Within r2SCAN on HSE06 geometries, W on Hf's site next to Y on Hf's site in monoclinic HfO2 in P21/c (charge -1, spin 1, about C1 symmetry, nucleus: Hf with 7 O at 2.04 to 2.23 Å, 3.4 Å from the atom with the most spin) is found to have an integrated spin magnetization in the atom's Voronoi volume of 0.005 electrons.

Within PBEsol on HSE06 geometries, the Sn_Ga-Mn_Ga associate in gallium nitride (charge +1, spin 2, about C1 symmetry, nucleus: Sn with 4 N at 2.02 to 2.05 Å, part of the defect, 3.27 Å from the atom with the most spin) is found to have an integrated spin magnetization in the atom's Voronoi volume of 0.013 electrons.

Within HSE06, the V_Ga-O_P associate in gallium phosphide (charge -1, spin 1/2, about C1 symmetry, nucleus: Ga with 4 P at 2.33 to 2.38 Å, 2.33 Å from the atom with the most spin) is found to have an integrated spin magnetization in the atom's Voronoi volume of 0.008 electrons, a s contribution to the site's PAW-sphere spin magnetisation of -0.003 electrons and an integrated d spin density inside the atomic PAW sphere of 0.007 electrons.

Ni_i in alpha-aluminum oxide in R-3c, rhombohedral (charge +1, spin 1/2, about Ci symmetry, nucleus: Ni with 6 O at 2.01 to 2.13 Å and 2 Al at 2.18 Å, part of the defect and with the most spin) was studied in PBEsol on HSE06 geometries, where its integrated spin magnetization in the atom's Voronoi volume equals 0.836 electrons.

Within r2SCAN on HSE06 geometries, the Si_Ge-N_Ge associate in germanium (at the measured lattice, charge 0, spin 1/2, about Cs symmetry, nucleus: Ge with 4 Ge at 2.44 to 2.45 Å, 2.44 Å from the atom with the most spin) is found to have an integrated spin magnetization in the atom's Voronoi volume of 0.037 electrons.

The Se_Si-In_Si associate in silicon (charge 0, spin 1/2, about C3v symmetry, nucleus: Si with 4 Si at 2.35 to 2.36 Å, 3.86 Å from the atom with the most spin, mean of 3 alike) was studied in DD-PBE0 on HSE06 geometries (remark: probably depends on the cell's size), where its integrated spin magnetization in the atom's Voronoi volume equals 0.009 electrons.

Within r2SCAN on HSE06 geometries, the N_O-Al_Si associate in hafnon (hafnium silicate) (charge +1, spin 1/2, about C1 symmetry, nucleus: Si with 4 O at 1.60 to 1.75 Å, 2.55 Å from the atom with the most spin) (remark: this charge is never the stable one) is found to have an integrated spin magnetization in the atom's Voronoi volume of 0.009 electrons.

Within r2SCAN on HSE06 geometries, Co_Hf in ordered Hf0.5Zr0.5O2 in Pc, monoclinic (polar orthorhombic phase, Hf and Zr in alternate (001) planes, charge -1, spin 2, about C1 symmetry, nucleus: Co with 6 O at 1.86 to 2.22 Å, part of the defect and with the most spin) is found to have an integrated spin magnetization in the atom's Voronoi volume of 3.065 electrons.

The V_In-Si_In associate in indium phosphide (charge -1, spin 1/2, about C1 symmetry, nucleus: In with 4 P at 2.54 to 2.61 Å, 2.55 Å from the atom with the most spin) was studied in r2SCAN on HSE06 geometries, where its integrated spin magnetization in the atom's Voronoi volume equals 0.002 electrons.

Sc on Zr's site next to Y on Zr's site in monoclinic ZrO2 in P21/c (charge -1, spin 1/2, about C1 symmetry, nucleus: Sc with 7 O at 2.08 to 2.28 Å, part of the defect, 2.15 Å from the atom with the most spin) was studied in PBEsol on HSE06 geometries (remark: this charge is never the stable one), where its integrated spin magnetization in the atom's Voronoi volume equals -0.011 electrons.

Within DD-PBE0 on HSE06 geometries, Mn_Si in 3C-silicon carbide in F-43m, cubic (3C polytype, charge 0, spin 3/2, about Cs symmetry, nucleus: Si with 4 C at 1.88 to 1.89 Å, 3.09 Å from the atom with the most spin, mean of 2 alike, the lower in isotropic coupling's size of 2 such) is found to have an integrated spin magnetization in the atom's Voronoi volume of 0.010 electrons.

Within r2SCAN on HSE06 geometries, the O_i-Zr_La associate in A-type lanthana (charge 0, spin 1/2, about Cs symmetry, nucleus: La with 7 O at 2.37 to 2.71 Å, 2.55 Å from the atom with the most spin, mean of 2 alike) (remark: this charge is never the stable one) is found to have an integrated spin magnetization in the atom's Voronoi volume of -0.002 electrons.

Al on Y's site next to Al on Y's site in cubic Y2O3 in Ia-3 (charge -1, spin 1/2, on the Y site with 6 O at a mean 2.28 Å and the Y site with 6 O at a mean 2.28 Å, about C1 symmetry, nucleus: Y with 6 O at 2.24 to 2.39 Å, 3.83 Å from the atom with the most spin) was studied in r2SCAN on HSE06 geometries, where its integrated spin magnetization in the atom's Voronoi volume equals 0.117 electrons.

The V_Ga-Te_As associate in gallium arsenide (charge 0, spin 1, about C3v symmetry, nucleus: Ga with 4 As at 2.45 to 2.46 Å, 4.85 Å from the atom with the most spin, mean of 3 alike) was studied in r2SCAN on HSE06 geometries (remark: the ground state is unsure; probably depends on the cell's size), where its integrated spin magnetization in the atom's Voronoi volume equals -0.001 electrons.

Within HSE06, the Zn_Sn-Zn_Sn associate in rutile tin dioxide (charge -3, spin 1/2, about Cs symmetry, nucleus: Sn with 6 O at 2.00 to 2.08 Å, 4.66 Å from the atom with the most spin) is found to have an integrated spin magnetization in the atom's Voronoi volume of -0.001 electrons and a s contribution to the site's PAW-sphere spin magnetisation of -0.001 electrons.

Pb_Si in quartz (silica) in P3221, trigonal (charge -1, spin 1/2, about C1 symmetry, nucleus: Si with 4 O at 1.57 to 1.63 Å, 3.39 Å from the atom with the most spin) was studied in HSE06, where its integrated spin magnetization in the atom's Voronoi volume equals 0.005 electrons, its s contribution to the site's PAW-sphere spin magnetisation equals 0.002 electrons, its spin-up minus spin-down p occupation in the atom's PAW sphere equals 0.002 electrons and its integrated d spin density inside the atomic PAW sphere equals 0.001 electrons.

Ti on Al's site next to Y on Al's site in wurtzite AlN in P63mc (charge -1, spin 1, about Cs symmetry, nucleus: Ti with 5 N at 2.04 to 2.69 Å, part of the defect and with the most spin) was studied in PBEsol on HSE06 geometries, where its integrated spin magnetization in the atom's Voronoi volume equals 1.310 electrons.

Within r2SCAN on HSE06 geometries, Be on C's site next to a vacancy of C in C in Fd-3m (charge -2, spin 1, about C3v symmetry, nucleus: C with 4 C at 1.54 to 1.56 Å, 2.47 Å from the atom with the most spin, mean of 3 alike) is found to have an integrated spin magnetization in the atom's Voronoi volume of 0.026 electrons.

Co on Ti's site in tetragonal SrTiO3 in I4/mcm (charge -1, spin 2, about C1 symmetry, nucleus: Ti with 6 O at 1.84 to 2.04 Å, 3.87 Å from the atom with the most spin, mean of 3 alike) was studied in HSE06 (remark: the ground state is unsure; some of the distortion may be the host's own), where its integrated spin magnetization in the atom's Voronoi volume equals 0.012 electrons, its s contribution to the site's PAW-sphere spin magnetisation equals 0.002 electrons, its spin-up minus spin-down p occupation in the atom's PAW sphere equals 0.003 electrons and its integrated d spin density inside the atomic PAW sphere equals 0.012 electrons.

W on Ti's site in rutile TiO2 in P42/mnm (charge 0, spin 1, about Cs symmetry, nucleus: Ti with 6 O at 1.93 to 2.00 Å, 3.56 Å from the atom with the most spin) was studied in PBEsol on HSE06 geometries, where its integrated spin magnetization in the atom's Voronoi volume equals 0.093 electrons.

Bi_Si in β-silicon nitride in P63/m, hexagonal (charge -2, spin 1/2, about Cs symmetry, nucleus: Si with 4 N at 1.67 to 1.77 Å, 2.92 Å from the atom with the most spin, mean of 2 alike) was studied in HSE06, where its integrated spin magnetization in the atom's Voronoi volume equals 0.022 electrons, its s contribution to the site's PAW-sphere spin magnetisation equals 0.001 electrons, its spin-up minus spin-down p occupation in the atom's PAW sphere equals 0.001 electrons and its integrated d spin density inside the atomic PAW sphere equals 0.004 electrons.

The F_O-Al_Si associate in zirconium silicate in I41/amd, tetragonal (charge -1, spin 1/2, about Cs symmetry, nucleus: Si with 4 O at 1.61 to 1.63 Å, 3.67 Å from the atom with the most spin, mean of 2 alike) was studied in HSE06, where its integrated spin magnetization in the atom's Voronoi volume equals 0.005 electrons, its spin-up minus spin-down p occupation in the atom's PAW sphere equals 0.002 electrons and its integrated d spin density inside the atomic PAW sphere equals 0.002 electrons.